Calculated properties

Within r2SCAN, hexagonal Nb4SnSiC2 (#187) is found to have a theoretical VBM–CBM gap of 0.00 eV. tetragonal ScZrAl (#129) was studied in r2SCAN, where its theoretical VBM–CBM gap equals 0.00 eV.